Simulation summary

crystal, space group, system, functional, result
Cd3HgZn2Te6, P1, "neutral tellurium vacancy defect (Vac_Te) (site 2 of 6), supercell of 36 atoms", DD-PBE0, calculated widest gap near the Fermi level 1.240 eV; calculated gap between filled and empty levels 1.240 eV
Fe7Ga, I4/mmm, -, PBEsol+DMFT, largest lasting moment of a d shell in the paramagnet 2.334 μB; largest instantaneous moment of a d shell 2.622 μB
RhCuAg7, Imm2, -, hybrid DFT (HSE06), density of states within about 0.4 eV of the Fermi level 0.294 states/eV per atom; energy of mixing from RhCu8 and RhAg8 in the I4/mmm structure 28.70 meV/atom
SnSi8C, Cm, "neutral Si vacancy (site 1 of 8), 30-atom cell", mBEEF, density of states within about 0.4 eV of the Fermi level 0.288 states/eV per atom
IrNi3Si4, R3, "neutral Ir vacancy, 32-atom cell", AM05, density of states within about 0.4 eV of the Fermi level 0.363 states/eV per atom
La2YCo9, C2/m, "substitutional iron on the cobalt site (Fe_Co) (12-fold site), 1/27 substitution", DFT-PBEsol, density of states within about 0.4 eV of the Fermi level 1.388 states/eV per atom; spin polarisation near the Fermi level -54.88 %; net spin moment of the cell 29.12 μB; largest spin moment on one atom 2.158 μB
NbMo6(0001) surface, R-3m, slab thickness = 12.7 Å, SCAN+rVV10, density of states within about 0.2 eV of the Fermi level 0.882 states/eV per atom
LaCuPdSb2, Cmme, "substitutional bismuth on the antimony site (Bi_Sb) (4-fold site), 1/12 substitution", HISS, density of states within about 0.4 eV of the Fermi level 0.280 states/eV per atom
lithium azide (LiN3), -, "(010)-oriented surface, slab thickness = 9.9 Å", r2SCAN+rVV10, electron affinity 1.8 eV
InGa3AsSb3(010) surface, Cm, slab thickness = 11.0 Å, DFT (r2SCAN), surface energy 0.3 J/m2
K2NaInI4, P2/m, "neutral potassium vacancy defect (Vac_K) (site 1 of 2), 32-site supercell, all Δμ = 0 relative to the elemental phases", DFT (r2SCAN), formation energy 3.2 eV
Ta2Rh2In, -, "(001) film, about 8 Å thick (on the ordered crystal's own axes), with V for the outermost Ta", DFT (LDA), density of states within about 0.2 eV of the Fermi level 1.550 states/eV per atom; spin polarisation near the Fermi level 62.92 %; largest spin moment on one atom 2.008 μB